Calculated properties

Calculations on trigonal LiFeO$_{6}$Cl in P312, No. 149 with MACE-MPA-0 (machine-learned potential) yield a C$_{11}$ of 121.2 GPa, a C$_{12}$ of 75.72 GPa, a C$_{13}$ of 7.80 GPa, a C$_{33}$ of 35.51 GPa and a C$_{44}$ of -3.70 GPa. Calculations on tetragonal ZrSn$_{2}$GeO$_{8}$ in I-4, No. 82 with PBEsol (remark: doubtful: the cell is unstable against strain in DFT) yield a C$_{11}$ of 271.2 GPa, a C$_{12}$ of 251.9 GPa, a C$_{13}$ of 123.9 GPa, a C$_{33}$ of 282.8 GPa and a C$_{44}$ of 19.10 GPa.